Task: estimate the PBE result for AlB4As5 (R3m, rhombohedral) (remark: doubtful).
Answer: density of states within about 0.2 eV of the Fermi level 0.089 states/eV per atom

Task: estimate the r²SCAN result for TiSi (Cmmm) (-1.2% biaxial strain in the (100) plane).
Answer: density of states within about 0.2 eV of the Fermi level 0.511 states/eV per atom

Task: estimate the LDA result for TiS2 (P-3m1, trigonal).
Answer: density of states within about 0.2 eV of the Fermi level 0.211 states/eV per atom and mean Fermi velocity 3.944 10⁵ m/s

Task: estimate the rev-vdW-DF2 result for TiNb2Se6 (R-3).
Answer: density of states within about 0.2 eV of the Fermi level 0.558 states/eV per atom

Q: What does PBE give for AuAg4 (R-3m)?
A: The density of states within about 0.2 eV of the Fermi level is 0.267 states/eV per atom.

Task: estimate the revPBE result for TaMoS4 (P-6m2, hexagonal).
Answer: density of states within about 0.2 eV of the Fermi level 0.388 states/eV per atom

Task: estimate the PBEsol result for cubic perovskite BaNbO3 (Pm-3m, cubic).
Answer: density of states within about 0.2 eV of the Fermi level 0.241 states/eV per atom, shear modulus (Hill average) 97.59 GPa, Young's modulus (Hill average) 249.3 GPa, elastic constant C11 349.9 GPa, elastic constant C12 104.7 GPa and elastic constant C44 83.72 GPa

Q: What does r²SCAN give for CuAl3 (R-3m, rhombohedral) (remark: doubtful)?
A: The density of states within about 0.2 eV of the Fermi level is 0.347 states/eV per atom.